Calculated properties

| Crystal | Symmetry | Functional | Remark | Result |
|---|---|---|---|---|
| P21/m Ta2Se3(10-1) on Pm-3m ScF3(110) | - | r²SCAN+rVV10 | - | shortest interfacial contact distance 2.25 Å; interface dipole (ID) -1.73 eV |
| cubic thorium mononitride (111)/rhombohedral IGZO(112̄0) Schottky contact | - | r²SCAN+rVV10 with HSE06 band edges | this method failed a lab check: a barrier's change between two metals on one substrate | φBn -0.162 eV; φBp 3.15 eV |
| 2D heterostructure magnesium iodide/In2Se3-tet | - | r²SCAN+rVV10 with HSE06 band edges | this method failed a lab check: barrier for holes | hole barrier from In₂Se₃-tet into MgI₂ 1.27 eV |
| hexagonal Ta₂GaC(0001) on cubic xenon(100), coincidence cell 3 | - | r²SCAN+rVV10 | - | shortest interfacial contact distance 4.05 Å; interface dipole (ID) 0.483 eV |
| cubic TiW(111) [bcc (111)] on rhombohedral nickel(II) sulfide (112̄0) | - | r²SCAN+rVV10 | - | ideal work of separation 4.83 J/m²; shortest interfacial contact distance 2.30 Å; work function of TiW minus that of NiS -2.21 eV |
| cadmium sulfide (101̄0) contacted by Zr₅Si₃ | - | r²SCAN with HSE06 band edges | this method failed a lab check: a barrier's change between two contacts on one III–V crystal; this method failed a lab check: a barrier's change between two nitrides or other such compounds on Si or Ge | φBn 0.194 eV; φBp 1.97 eV |
| single-layer zirconium diselenide/antimony(0001) | - | r²SCAN+rVV10 | - | unrelaxed work of adhesion 0.264 J/m²; vertical separation dz at the interface 3.30 Å; WF of the contact 4.43 eV; vacuum-level shift ΔE_vac upon sheet adsorption 0.709 eV |
| cubic yttrium dititanate (110)/pyrochlore gadolinium stannate (110) interface | - | r²SCAN+rVV10 with HSE06 band edges | 4f levels left out | hole barrier from Y₂Ti₂O₇ into Gd₂Sn₂O₇ -0.102 eV; electron barrier from Gd₂Sn₂O₇ into Y₂Ti₂O₇ -0.155 eV |
| L12 Pt₃Al | - | r2SCAN | - | modulus of rigidity (G) 101 GPa; Young's modulus E 266 GPa |
| Cd₂SeTe(001) contacted by antimony | - | r²SCAN with HSE06 band edges | this method failed a lab check: a barrier's change between two contacts on one III–V crystal; this method failed a lab check: a barrier's change between two nitrides or other such compounds on Si or Ge | φBn 0.408 eV; φBp 0.688 eV |
| Pm-3m NiAl(110) on Cmc21 Si2N2O(110) | - | r²SCAN+rVV10 with HSE06 band edges | this method failed a lab check: a barrier's change between two metals on one substrate | φBn 4.06 eV; φBp 2.59 eV |
| 2D heterostructure WSi₂N₄/Mo₀.₇₅W₀.₂₅Te₂ | - | r²SCAN+rVV10 with HSE06 band edges | this method failed a lab check: barrier for holes | hole barrier from Mo₀.₇₅W₀.₂₅Te₂ into WSi₂N₄ 0.753 eV |
| InAlP (In fraction 0.25)/GaAsSb (Sb fraction 0.375) interface, strained to GaAs (001) | - | HSE06 with spin–orbit coupling | - | electron barrier from In₀.₂₅Al₀.₇₅P into GaAs₀.₆₂₅Sb₀.₃₇₅ 0.196 eV; hole barrier from In₀.₂₅Al₀.₇₅P into GaAs₀.₆₂₅Sb₀.₃₇₅ -1.39 eV; theoretical band gap Eg of In₀.₂₅Al₀.₇₅P 2.05 eV; theoretical band gap Eg of GaAs₀.₆₂₅Sb₀.₃₇₅ 0.859 eV |
| cubic barium fluoride (111)/cubic silicon(111) interface, coincidence cell 3 | - | r²SCAN+rVV10 with HSE06 band edges | - | hole barrier from BaF₂ into Si -5.11 eV; electron barrier from Si into BaF₂ 2.60 eV |
| P42/mnm V8N(100) on Fm-3m Cu(111), fit 2 | - | r²SCAN+rVV10 | - | ideal work of separation 4.16 J/m²; shortest interfacial contact distance 2.36 Å; work function of V₈N minus that of Cu -0.117 eV |
| TiW | Cmmm | r2SCAN | - | smallest commensurate supercell area on AlN(0001) with strain ≤ 2% 42 Å²; lattice mismatch strain with the AlN(0001) substrate at the best simple match 15.3 % |
| NaCl-type holmium arsenide (100) on B1 magnesium oxide (100), coincidence cell 2 | - | r²SCAN+rVV10 | this method failed a lab check: work of separation | ideal work of separation 0.536 J/m² |
| Pm-3m LaPd3(110) on Im-3m Fe(110) | - | r²SCAN+rVV10 | - | ideal work of separation 4.00 J/m²; shortest interfacial contact distance 2.51 Å; work function of LaPd₃ minus that of Fe -0.694 eV |
| P42/mnm ZnF2(101) on P212121 BaSiO3(001) | - | r²SCAN+rVV10 | - | ideal work of separation 1.06 J/m²; shortest interfacial contact distance 1.99 Å; interface dipole (ID) 2.68 eV |
| orthorhombic yttrium chromite (110) on hexagonal zinc oxide (101̄0) | - | r²SCAN+rVV10 | - | ideal work of separation 1.70 J/m²; shortest interfacial contact distance 1.93 Å; interface dipole (ID) -0.245 eV |
| α-Al(111)/monoclinic Mg₃P₂O₈(011) Schottky contact | - | r²SCAN+rVV10 with HSE06 band edges | this method failed a lab check: a barrier's change between two metals on one substrate | φBn 2.06 eV; φBp 5.19 eV |
| PtSi3 on amorphous Al2O3 | - | r²SCAN with HSE06 band edges | a learned potential made the glass; doubtful | φBp 4.25 eV |
| cubic calcium sulfide (100) on cubic silicon(110), coincidence cell 2 | - | r²SCAN+rVV10 | - | ideal work of separation 0.580 J/m²; shortest interfacial contact distance 2.30 Å; interface dipole (ID) -2.32 eV |
| Zn₃Al₂Te₆ | R3 | r²SCAN+rVV10 | - | DFT (r2SCAN+rVV10) work of adhesion to the silver (111) surface 1.09 J/m²; r2SCAN+rVV10 wetting ratio with Ag(111) 0.46 |